Calculated properties

| Crystal | Space group | Method | Result |
|---|---|---|---|
| Ti2TaPd9 | P4/mmm | r²SCAN | mean Bader charge (Ti) 1.53 e; mean Bader charge (Ta) 1.60 e; mean Bader charge (Pd) -0.52 e |
| ZnGaAl2 | P63/mmc | r²SCAN | mean Bader charge (Zn) -0.45 e; mean Bader charge (Ga) -0.55 e; mean Bader charge (Al) 0.50 e |
| La5GeTe4 | I4/m | r²SCAN+rVV10 | mean Bader charge (La) 1.52 e; mean Bader charge (Ge) -1.96 e; mean Bader charge (Te) -1.42 e |
| CaYPd4Ge2 | P-6m2 | r²SCAN | mean Bader charge (Ca) 1.41 e; mean Bader charge (Y) 1.81 e; mean Bader charge (Pd) -0.78 e; mean Bader charge (Ge) -0.05 e |
| Ca2Ni4AlP3 | P-4m2 | r²SCAN | mean Bader charge (Ca) 1.37 e; mean Bader charge (Ni) -0.44 e; mean Bader charge (Al) 1.76 e; mean Bader charge (P) -0.91 e |
| YHf2Fe9 | R-3m | r²SCAN | mean Bader charge (Y) 1.63 e; mean Bader charge (Hf) 1.34 e; mean Bader charge (Fe) -0.48 e |
| CsRhUS3 | Cmcm | r²SCAN+rVV10 | mean Bader charge (Cs) 0.80 e; mean Bader charge (Rh) 0.05 e; mean Bader charge (U) 1.98 e; mean Bader charge (S) -0.95 e |
| Rh2SnAs | Pmn21 | r²SCAN | mean Bader charge (Rh) -0.37 e; mean Bader charge (Sn) 0.73 e; mean Bader charge (As) 0.02 e |
| CsTl2BS3 | P21/m | r²SCAN+rVV10 | mean Bader charge (Cs) 0.81 e; mean Bader charge (Tl) 0.55 e; mean Bader charge (B) 1.73 e; mean Bader charge (S) -1.21 e |
| CaYPdGa | Amm2 | r²SCAN | mean Bader charge (Ca) 1.32 e; mean Bader charge (Y) 1.57 e; mean Bader charge (Pd) -1.71 e; mean Bader charge (Ga) -1.19 e |
| Co2TiGa | P4/mmm | r²SCAN | mean Bader charge (Co) -0.71 e; mean Bader charge (Ti) 1.36 e; mean Bader charge (Ga) 0.06 e |
| Sr2AlTiS5 | Cmc21 | r²SCAN | mean Bader charge (Sr) 1.55 e; mean Bader charge (Al) 2.35 e; mean Bader charge (Ti) 1.70 e; mean Bader charge (S) -1.43 e |
| Ca5(O2)(PO4)3 | P63/m | r²SCAN | mean Bader charge (Ca) 1.66 e; mean Bader charge (P) 3.87 e; mean Bader charge (O) -1.42 e |
| La2PdPtSn4 | Amm2 | r²SCAN | mean Bader charge (La) 1.55 e; mean Bader charge (Pd) -1.04 e; mean Bader charge (Pt) -1.48 e; mean Bader charge (Sn) -0.14 e |
| BaCa2Y6O12 | P-6 | r²SCAN | mean Bader charge (Ba) 1.54 e; mean Bader charge (Ca) 1.57 e; mean Bader charge (Y) 2.18 e; mean Bader charge (O) -1.48 e |
| RbTlCdI4 | P21/m | r²SCAN+rVV10 | mean Bader charge (Rb) 0.83 e; mean Bader charge (Tl) 0.64 e; mean Bader charge (Cd) 0.79 e; mean Bader charge (I) -0.57 e |
| ZrFeSi | Pnma | r²SCAN | mean Bader charge (Zr) 1.48 e; mean Bader charge (Fe) -0.19 e; mean Bader charge (Si) -1.29 e |
| Ba2LaGaS5 | Cmc21 | r²SCAN+rVV10 | mean Bader charge (Ba) 1.49 e; mean Bader charge (La) 1.90 e; mean Bader charge (Ga) 1.24 e; mean Bader charge (S) -1.22 e |
| Na3Sr3AlSb4 | P63mc | r²SCAN+rVV10 | mean Bader charge (Na) 0.81 e; mean Bader charge (Sr) 1.39 e; mean Bader charge (Al) 1.61 e; mean Bader charge (Sb) -2.05 e |
| Ru2CrGa | P4/mmm | r²SCAN | mean Bader charge (Ru) -0.69 e; mean Bader charge (Cr) 0.91 e; mean Bader charge (Ga) 0.48 e |
| Ta3Mo2Rh | Cmmm | r²SCAN | mean Bader charge (Ta) 0.83 e; mean Bader charge (Mo) -0.56 e; mean Bader charge (Rh) -1.38 e |
| RbNa3Ag2Bi2 | Pm | r²SCAN+rVV10 | mean Bader charge (Rb) 0.69 e; mean Bader charge (Na) 0.80 e; mean Bader charge (Ag) -0.34 e; mean Bader charge (Bi) -1.21 e |
| Cu4ZrTe4 | I-42m | r²SCAN+rVV10 | mean Bader charge (Cu) 0.14 e; mean Bader charge (Zr) 1.62 e; mean Bader charge (Te) -0.54 e |
| C16H11AgN4O3 | P-1 | r²SCAN+rVV10 | mean Bader charge (Ag) 0.66 e; mean Bader charge (C) 0.18 e; mean Bader charge (O) -0.59 e; mean Bader charge (N) -0.76 e; mean Bader charge (H) 0.11 e |
| C32H34N4O6 | P-1 | r²SCAN+rVV10 | mean Bader charge (C) 0.26 e; mean Bader charge (H) 0.09 e; mean Bader charge (O) -1.21 e; mean Bader charge (N) -1.07 e |
| KZnPuS3 | Cmcm | r²SCAN+rVV10 | mean Bader charge (K) 0.84 e; mean Bader charge (Zn) 0.84 e; mean Bader charge (Pu) 1.81 e; mean Bader charge (S) -1.16 e |
| Ag(O2)2F | C2/m | r²SCAN+rVV10 | mean Bader charge (Ag) 0.84 e; mean Bader charge (O) -0.04 e; mean Bader charge (F) -0.70 e |
| double perovskite NaBa2ReO6 | - | r²SCAN | mean Bader charge (Na) 0.87 e; mean Bader charge (Ba) 1.63 e; mean Bader charge (Re) 3.10 e; mean Bader charge (O) -1.21 e |
| Sr3AuIn3Ge2 | P-62m | r²SCAN | mean Bader charge (Sr) 1.34 e; mean Bader charge (Au) -1.31 e; mean Bader charge (In) 0.00 e; mean Bader charge (Ge) -1.37 e |
| InGa2Sn2 | P4/mbm | r²SCAN | mean Bader charge (In) 0.19 e; mean Bader charge (Ga) -0.10 e; mean Bader charge (Sn) 0.00 e |
| NaSrFe4As4 | Cmmm | r²SCAN | mean Bader charge (Na) 0.86 e; mean Bader charge (Sr) 1.47 e; mean Bader charge (Fe) 0.51 e; mean Bader charge (As) -1.10 e |
| La5GeBi2 | Pbam | r²SCAN+rVV10 | mean Bader charge (La) 1.10 e; mean Bader charge (Ge) -2.00 e; mean Bader charge (Bi) -1.75 e |